[PBEsol+U+V (U and V by linear response)] γ-NaFeO₂, element: Fe: highest PBEsol+U+V on-site magnetic moment = 3.61 μ_B
[PBEsol+U+V (U and V by linear response)] MnTiO₃-II, element: Mn: highest PBEsol+U+V on-site magnetic moment = 4.18 μ_B
[PBEsol+U+V (U and V by linear response)] Ni2CrO5 (I41/amd), element: Ni: highest PBEsol+U+V on-site magnetic moment = 1.66 μ_B
[PBEsol+U+V (U and V by linear response)] Fe₂CrO₄ (Imma), element: Fe: highest PBEsol+U+V on-site magnetic moment = 3.68 μ_B